Computed values

Cd4HgS4Te (I-4m2) | PET-MAD-S 1.6 (machine-learned potential) (remark: without LO-TO splitting) | highest zone-center phonon frequency: 270 cm⁻¹
NbCo4Al (F-43m), +0.75% uniaxial strain along [001] | DFT (PBEsol) | calculated band gap: 0.00 eV
Cd2MnTe3 (P63mc) | SOGGA (remark: not the ground state; doubtful) | mean electron effective mass: 0.81 electron masses
ScZrRuCo (P4mm), +1.2% biaxial strain in the (100) plane | hybrid DFT (HSE06) (remark: without LO-TO splitting) | highest zone-center phonon frequency: 310 cm⁻¹
HfMoSe2Te2 (P3m1) | PET-OMAD-S (machine-learned potential) (remark: doubtful: it includes the strain energy of another functional's geometry) | formation energy: -0.61 eV per atom
ZrTaV2Ge2 (P4mm) | LAK | density of states within about 0.2 eV of the Fermi level: 0.376 states/eV per atom
VNb2N3 (Cm) | HISS | density of states within about 0.2 eV of the Fermi level: 0.034 states/eV per atom
Ba2Zn2O2SeTe (P3m1) | r2SCAN+D4 (remark: doubtful: it includes the strain energy of another functional's geometry) | formation energy: -1.93 eV per atom
Fr2MnI2Cl4 (I4/mmm), -1% biaxial strain in the (001) plane | HSEsol | volume: 33.5 Å³ per atom
Mg2Cd2Hg2TeS5 (C2), -3% uniaxial strain along [010] | DFT (r2SCAN) | volume: 26.0 Å³ per atom
Cd3STe2 (Imm2) | PET-OMAD-S+D3(BJ) (machine-learned potential) | volume: 29.7 Å³ per atom
Sn4SSe2Te (Cmmm) | hybrid DFT (HSE06) | volume: 27.6 Å³ per atom
ZrAuAg2 (I-4m2) | hybrid DFT (HSE06) (remark: doubtful: it includes the strain energy of another functional's geometry) | formation energy: -0.19 eV per atom
TiMo3Si2C6 (P3m1), +1.5% uniaxial strain along [0001], other dimensions held | HISS+SOC | calculated band gap: 0.00 eV
RbKLi2Se2 (P4mm), +3% biaxial strain in the (110) plane | hybrid DFT (HSE06) | calculated band gap: 3.10 eV
La2PdCuZn4 (Amm2) | optB86b-vdW (remark: doubtful: it includes the strain energy of another functional's geometry) | formation energy: -0.46 eV per atom